rock-salt ZnO [Fm-3m], Si substituting for Zn, 1 in 16 by HSE06 (remark: doubtful: the k-mesh, or the interpolation on it, may be too coarse) → net spin moment of the cell 0.250 μB, largest spin moment on one atom 0.010 μB